Simulation summary

r2SCAN predicts that CaBiRuO6 (P-31c) has a rigidity modulus of 47.7 GPa, an elastic modulus (E) of 123 GPa, a Poisson's ratio (μ) of 0.29, a D_calc of 6.01 g/cc, a bulk modulus B of 87.4 GPa and a universal elastic anisotropy (AU) of 0.78.
r2SCAN predicts that Au1 Ni4 Zr1 (F-43m) has a rigidity modulus of 95.8 GPa, an elastic modulus (E) of 248 GPa, a Poisson's ratio (μ) of 0.30, a D_calc of 11.1 g/cc, a bulk modulus B of 202 GPa and a universal elastic anisotropy (AU) of 0.06.
r2SCAN gives LaRh2Al9 (I41/amd) a rigidity modulus of 56.0 GPa, an elastic modulus (E) of 144 GPa, a Poisson's ratio (μ) of 0.29, a D_calc of 4.87 g/cc, a bulk modulus B of 113 GPa and a universal elastic anisotropy (AU) of 0.25.
r2SCAN+rVV10 predicts that Bi1 Sb1 Y2 (I41/amd) has a rigidity modulus of 39.0 GPa, an elastic modulus (E) of 96.9 GPa, a Poisson's ratio (μ) of 0.24, a D_calc of 6.96 g/cc, a bulk modulus B of 63.0 GPa and a universal elastic anisotropy (AU) of 1.1.
r2SCAN+U+rVV10 predicts that FeC6O4Cl2·3H2O (C2/c) has a rigidity modulus of 11.6 GPa, an elastic modulus (E) of 30.2 GPa, a Poisson's ratio (μ) of 0.30, a D_calc of 2.28 g/cc, a bulk modulus B of 22.8 GPa and a universal elastic anisotropy (AU) of 2.5.
r2SCAN predicts that B6 Mo2 V3 (Cmmm) has a rigidity modulus of 223 GPa, an elastic modulus (E) of 538 GPa, a Poisson's ratio (μ) of 0.21, a D_calc of 6.76 g/cc, a bulk modulus B of 305 GPa and a universal elastic anisotropy (AU) of 0.05.
r2SCAN predicts that Ir1 Rh3 Si4 Y2 (P-4m2) has a rigidity modulus of 101 GPa, an elastic modulus (E) of 253 GPa, a Poisson's ratio (μ) of 0.25, a D_calc of 8.07 g/cc, a bulk modulus B of 170 GPa and a universal elastic anisotropy (AU) of 0.19.
r2SCAN predicts that Fe1 Pt1 Rh6 (P4/mmm) has a rigidity modulus of 133 GPa, an elastic modulus (E) of 340 GPa, a Poisson's ratio (μ) of 0.28, a D_calc of 13.1 g/cc, a bulk modulus B of 262 GPa and a universal elastic anisotropy (AU) of 0.45.
r2SCAN predicts that Cr2 V4 W3 (C2/m) has a rigidity modulus of 75.0 GPa, an elastic modulus (E) of 205 GPa, a Poisson's ratio (μ) of 0.36, a D_calc of 11.6 g/cc, a bulk modulus B of 251 GPa and a universal elastic anisotropy (AU) of 0.84.
r2SCAN predicts that Sr4Cu3Al (Pmm2) has a rigidity modulus of 11.0 GPa, an elastic modulus (E) of 29.2 GPa, a Poisson's ratio (μ) of 0.33, a D_calc of 3.98 g/cc, a bulk modulus B of 27.4 GPa and a universal elastic anisotropy (AU) of 2.3.
r2SCAN+rVV10 predicts that C2H7O2N3 (P-1) has a rigidity modulus of 11.8 GPa, an elastic modulus (E) of 30.7 GPa, a Poisson's ratio (μ) of 0.30, a D_calc of 1.65 g/cc, a bulk modulus B of 23.8 GPa and a universal elastic anisotropy (AU) of 2.1.
r2SCAN gives Ba2 Ge1 Pd2 (Fdd2) a rigidity modulus of 17.8 GPa, an elastic modulus (E) of 47.6 GPa, a Poisson's ratio (μ) of 0.34, a D_calc of 7.08 g/cc, a bulk modulus B of 46.9 GPa and a universal elastic anisotropy (AU) of 0.52.
r2SCAN+rVV10 predicts that C2H10GaN (C2/c) has a rigidity modulus of 4.8 GPa, an elastic modulus (E) of 12.0 GPa, a Poisson's ratio (μ) of 0.26, a D_calc of 1.56 g/cc, a bulk modulus B of 8.3 GPa and a universal elastic anisotropy (AU) of 0.59.
r2SCAN predicts that S4 Sc3 (C2/m) has a rigidity modulus of 42.1 GPa, an elastic modulus (E) of 107 GPa, a Poisson's ratio (μ) of 0.27, a D_calc of 3.04 g/cc, a bulk modulus B of 76.4 GPa and a universal elastic anisotropy (AU) of 0.23.
r2SCAN gives As1 Ca1 Co1 (P4/nmm) a rigidity modulus of 48.7 GPa, an elastic modulus (E) of 117 GPa, a Poisson's ratio (μ) of 0.20, a D_calc of 5.08 g/cc, a bulk modulus B of 65.4 GPa and a universal elastic anisotropy (AU) of 0.27.
r2SCAN+rVV10 predicts that Ca1 H12 O12 P6 Sn1 (R-3) has a rigidity modulus of 10.3 GPa, an elastic modulus (E) of 25.6 GPa, a Poisson's ratio (μ) of 0.25, a D_calc of 2.39 g/cc, a bulk modulus B of 16.4 GPa and a universal elastic anisotropy (AU) of 1.3.
r2SCAN gives Pt3 Si4 Sr2 Zn1 (P-4m2) a rigidity modulus of 50.3 GPa, an elastic modulus (E) of 132 GPa, a Poisson's ratio (μ) of 0.31, a D_calc of 8.47 g/cc, a bulk modulus B of 116 GPa and a universal elastic anisotropy (AU) of 0.41.
r2SCAN gives Au2 Ba6 Pt1 Zn1 (R3) a rigidity modulus of 8.3 GPa, an elastic modulus (E) of 21.7 GPa, a Poisson's ratio (μ) of 0.31, a D_calc of 5.59 g/cc, a bulk modulus B of 19.1 GPa and a universal elastic anisotropy (AU) of 0.47.
r2SCAN predicts that Al1 Cu1 Sc1 (P-62m) has a rigidity modulus of 50.1 GPa, an elastic modulus (E) of 130 GPa, a Poisson's ratio (μ) of 0.29, a D_calc of 4.55 g/cc, a bulk modulus B of 104 GPa and a universal elastic anisotropy (AU) of 5.6.
r2SCAN predicts that Si4 Sr5 (C2/m) has a rigidity modulus of 26.4 GPa, an elastic modulus (E) of 64.2 GPa, a Poisson's ratio (μ) of 0.21, a D_calc of 3.44 g/cc, a bulk modulus B of 34.9 GPa and a universal elastic anisotropy (AU) of 1.4.
r2SCAN predicts that Al5 Cu1 La1 Ni1 (Imm2) has a rigidity modulus of 67.4 GPa, an elastic modulus (E) of 165 GPa, a Poisson's ratio (μ) of 0.22, a D_calc of 4.77 g/cc, a bulk modulus B of 99.5 GPa and a universal elastic anisotropy (AU) of 0.14.
r2SCAN+U gives ZnFeGeO4 (P4122) a rigidity modulus of 74.1 GPa, an elastic modulus (E) of 196 GPa, a Poisson's ratio (μ) of 0.32, a D_calc of 5.80 g/cc, a bulk modulus B of 180 GPa and a universal elastic anisotropy (AU) of 0.51.
r2SCAN gives Al2 Nb3 (P4/mbm) a rigidity modulus of 104 GPa, an elastic modulus (E) of 258 GPa, a Poisson's ratio (μ) of 0.24, a D_calc of 6.46 g/cc, a bulk modulus B of 165 GPa and a universal elastic anisotropy (AU) of 0.15.
r2SCAN predicts that Ca3 Mn1 N8 Nb3 (R-3m) has a rigidity modulus of 130 GPa, an elastic modulus (E) of 315 GPa, a Poisson's ratio (μ) of 0.21, a D_calc of 5.06 g/cc, a bulk modulus B of 182 GPa and a universal elastic anisotropy (AU) of 0.24.
r2SCAN predicts that K3V(O2)4 (I-42m) has a rigidity modulus of 19.9 GPa, an elastic modulus (E) of 51.1 GPa, a Poisson's ratio (μ) of 0.29, a D_calc of 2.88 g/cc, a bulk modulus B of 38.9 GPa and a universal elastic anisotropy (AU) of 0.62.
r2SCAN+U predicts that F5 Mg1 Ni1 (P21/c) has a rigidity modulus of 44.2 GPa, an elastic modulus (E) of 110 GPa, a Poisson's ratio (μ) of 0.25, a D_calc of 3.76 g/cc, a bulk modulus B of 68.4 GPa and a universal elastic anisotropy (AU) of 1.1.
r2SCAN gives YCrB4-type TmAlB4 a rigidity modulus of 162 GPa, an elastic modulus (E) of 378 GPa, a Poisson's ratio (μ) of 0.17, a D_calc of 6.68 g/cc, a bulk modulus B of 185 GPa and a universal elastic anisotropy (AU) of 0.71.
r2SCAN predicts that Mo6 S8 Sc1 (P1) has a rigidity modulus of 30.9 GPa, an elastic modulus (E) of 82.5 GPa, a Poisson's ratio (μ) of 0.34, a D_calc of 5.24 g/cc, a bulk modulus B of 79.9 GPa and a universal elastic anisotropy (AU) of 3.3.
r2SCAN gives Au1 Pt2 Y2 (P4/mbm) a rigidity modulus of 33.3 GPa, an elastic modulus (E) of 91.1 GPa, a Poisson's ratio (μ) of 0.37, a D_calc of 12 g/cc, a bulk modulus B of 114 GPa and a universal elastic anisotropy (AU) of 0.97.
In the lab, CsFeCl4 (Pnma) shows a density of 2.74 g/cm³ (BaSO4 type, single crystal). r2SCAN+U+rVV10 gives CsFeCl4 (Pnma) a rigidity modulus of 3.8 GPa, an elastic modulus (E) of 10.2 GPa, a Poisson's ratio (μ) of 0.36, a D_calc of 2.90 g/cc, a bulk modulus B of 12.5 GPa and a universal elastic anisotropy (AU) of 3.1.
r2SCAN gives ScMnFeSi2 (I-4m2) a rigidity modulus of 71.5 GPa, an elastic modulus (E) of 183 GPa, a Poisson's ratio (μ) of 0.28, a D_calc of 4.91 g/cc, a bulk modulus B of 137 GPa and a universal elastic anisotropy (AU) of 1.7.
r2SCAN+rVV10 gives C7H7N2O8Pr (P-1) a rigidity modulus of 13.1 GPa, an elastic modulus (E) of 34.3 GPa, a Poisson's ratio (μ) of 0.31, a D_calc of 2.55 g/cc, a bulk modulus B of 25.7 GPa and a universal elastic anisotropy (AU) of 3.0.